[PBEsol] Si: silicon with 3 P added and 4 Si removed, in charge state +1, structure 351e65: energy relative to the initial configuration = -1.13 eV
[PBEsol] Ge: germanium with 4 O and 1 Sn added, and 1 Ge removed, structure 41953c: energy relative to the initial configuration = -0.10 eV
[PBEsol] SiO2: α-quartz with 1 C and 3 N added, and 2 O removed, structure 96a2f7: energy relative to the initial configuration = -0.08 eV
[PBEsol] Ru: the Ru(0001) surface with 3 N and 2 H added, structure 6d79e8: energy relative to the initial configuration = 0.31 eV
[r²SCAN] Cu: the Cu(111) surface with 1 Cl, 2 O and 1 H added, structure f6fb2f: energy relative to the initial configuration = -1.09 eV